Computed values

We ran DFT-r2SCAN on a neutral missing Mo atom in MnMoO4 (manganese(II) molybdate) (P2/c) (24-atom cell, from the pure elements) (remark: not the ground state) and found that its defect formation energy is 4.2 eV. We ran DFT-r2SCAN on a neutral Ge-on-Si antisite (site 2 of 5) in Ge9Si5 (Cm) (42-atom cell, Ge-rich) (remark: doubtful: it includes the strain energy of another functional's geometry) and found that its defect formation energy is 0.0 eV. We ran SevenNet-l3i5 (machine-learned potential) on a neutral missing Al atom in AlGaIn2O6 (R3) (40-atom cell, from the pure elements) and found that its defect formation energy is 11.1 eV. We ran DFT-r2SCAN on a neutral H interstitial in zinc-blende GeSi (F-43m) (54-atom cell, Ge-rich) (remark: doubtful: it includes the strain energy of another functional's geometry) and found that its defect formation energy is 1.6 eV. When a neutral missing O atom in spinel MgO4Rh2 (28-atom cell, from the pure elements) is calculated with DFT (LDA) (remark: doubtful: it includes the strain energy of another functional's geometry), the defect formation energy is 3.8 eV. When a neutral Se-on-S antisite (site 2 of 2) in Pb5S4Se (C2/m) (30-atom cell, from the pure elements) is calculated with DFT-PBEsol, the defect formation energy is 0.1 eV. When a neutral Si-on-Mn antisite in B20 MnSi (P213) (32-atom cell, Mn-rich) is calculated with PET-OMat-S (machine-learned potential), the defect formation energy is 2.7 eV. We ran PET-MAD-S 1.6 (machine-learned potential) on a neutral B interstitial in MoN (molybdenum mononitride) (P6_3/mmc) (32-atom cell, Mo-rich) and found that its defect formation energy is 3.3 eV. We ran RPBE on a neutral Cu interstitial in Ga5AlP6 (P1) (24-atom cell, from the pure elements) (remark: doubtful: it includes the strain energy of another functional's geometry) and found that its defect formation energy is 2.3 eV. When a neutral missing Ga atom in B2 GaNi (Pm-3m) (32-atom cell, Ga-rich) is calculated with DFT-PBE, the defect formation energy is 1.2 eV. We ran DFT (LDA) on a neutral missing Ga atom in AlGaN2 (P3m1) (36-atom cell, from the pure elements) and found that its defect formation energy is 8.2 eV. When a neutral Li interstitial in quartz (silicon(IV) oxide) (P3_121) (27-atom cell, O-rich) is calculated with MACE-MPA-0 (machine-learned potential), the defect formation energy is -0.7 eV.